Simulation summary

PET-OMat-S (machine-learned potential) predicts that CrCo2Ge Heusler alloy (-3% (110) biaxial strain) has a ΔE vs. the undeformed cell of 26.49 meV per atom and a half-trace of the in-plane stress tensor (compression negative) of -12.65 GPa. WC gives wurtzite beryllia (No. 186) (+3.6% [11-20]/[1-100] shear strain) a ΔE vs. the undeformed cell of 4.255 meV per atom and a shear component of the stress tensor of 5.396 GPa. MACE-MPA-0 (machine-learned potential) gives the Co-Ni compound Co3Ni (No. 166) (+3% (0001) biaxial strain) a ΔE vs. the undeformed cell of 23.46 meV per atom and a half-trace of the in-plane stress tensor (compression negative) of 10.60 GPa. MACE-MPA-0 (machine-learned potential) predicts that A15 triniobium tin (No. 223) (uniaxial strain ∥ [001]: +2.4%) has a ΔE vs. the undeformed cell of 5.870 meV per atom and a σ (uniaxial, tension positive) of 4.138 GPa. MACE-MPA-0 (machine-learned potential) predicts that ordered Hf0.5Zr0.5O2 (No. 88) (+1% (001) biaxial strain) has a ΔE vs. the undeformed cell of 3.821 meV per atom and a half-trace of the in-plane stress tensor (compression negative) of 5.234 GPa. SevenNet-0 (machine-learned potential) gives Ta6V2Pd (Immm) (+0.5% uniaxial strain along [010]) (remark: doubtful: it relaxed to a cell whose proportions differ from the given one's by over 8%) a ΔE vs. the undeformed cell of 0.084 meV per atom and a σ (uniaxial, tension positive) of 0.327 GPa. SevenNet-0+D3(BJ) (machine-learned potential) gives cinnabar (mercuric sulfide) (-1.5% (11-20) biaxial strain) a ΔE vs. the undeformed cell of 1.728 meV per atom and a half-trace of the in-plane stress tensor (compression negative) of -0.773 GPa. PET-OMat-S (machine-learned potential) predicts that Cr4NiGaC2 (P-6m2) (-0.75% uniaxial strain along [11-20]) has a ΔE vs. the undeformed cell of 0.514 meV per atom and a σ (uniaxial, tension positive) of -2.095 GPa. MACE-MPA-0 (machine-learned potential) predicts that aluminum zirconium carbide (Al4Zr2C5) (No. 166) (-0.75% (10-10) biaxial strain) has a ΔE vs. the undeformed cell of 1.558 meV per atom and a half-trace of the in-plane stress tensor (compression negative) of -2.747 GPa. PET-OMat-S (machine-learned potential) gives cobalt platinum nickel silicide (CoPtNi2Si4) (No. 6) (uniaxial ε_[100] = +2%, ε⊥ = 0) a ΔE vs. the undeformed cell of 4.738 meV per atom and a σ (uniaxial, tension positive) of 5.618 GPa. r2SCAN meta-GGA gives lutetium oxide (Lu3O) (No. 193) ((10-10) plane strained biaxially by +1.6%, remaining dimensions unchanged) (remark: doubtful) a ΔE vs. the undeformed cell of 6.022 meV per atom. DFT (PBEsol) predicts that ordered Cs2Cd0.5Zn0.5Ge (No. 12) (+3% (001) biaxial strain) has a ΔE vs. the undeformed cell of 4.411 meV per atom and a half-trace of the in-plane stress tensor (compression negative) of 0.599 GPa. SevenNet-0 (machine-learned potential) predicts that titanium molybdenum tantalum oxide (TiMoTaO6) (No. 163) (uniaxial strain ∥ [11-20]: +3%) has a ΔE vs. the undeformed cell of 5.770 meV per atom and a σ (uniaxial, tension positive) of 5.315 GPa. SevenNet-0+D3(BJ) (machine-learned potential) gives C22H12S2 (No. 4) (+4.5% [010]/[100] shear strain) a ΔE vs. the undeformed cell of 0.483 meV per atom and a shear component of the stress tensor of 0.339 GPa. PET-MAD-S 1.6 (machine-learned potential) gives Na2FeC5N6H4O3 (No. 58) ((001) plane strained biaxially by -3%, remaining dimensions unchanged) a ΔE vs. the undeformed cell of 3.716 meV per atom and a half-trace of the in-plane stress tensor (compression negative) of -1.600 GPa. rev-vdW-DF2 gives TlGaSSe (P3m1) (+0.75% uniaxial strain along [1-100]) a ΔE vs. the undeformed cell of 0.178 meV per atom and a σ (uniaxial, tension positive) of 0.392 GPa.